compound, method, work of separation (WoS) [J m⁻²], minimum distance across the interface d_min [Å], interface dipole [eV]
Mg2NF(101) on a LaTaO4(001) substrate, r2SCAN+rVV10, 1.14, 1.95, 0.210